P-62m SrAs(10-10) on I-42d CuGaS2(103) by r²SCAN+rVV10 -> work per unit area to separate the interface into two free surfaces 1.42 J m⁻², shortest interfacial contact distance 2.31 Å, interface dipole -3.07 eV
ZnTe(100) [F-43m] covered by BeTe(100) [F-43m], lattice match 2 by r²SCAN+rVV10 -> work per unit area to separate the interface into two free surfaces 0.793 J m⁻², shortest interfacial contact distance 2.38 Å, interface dipole 0.225 eV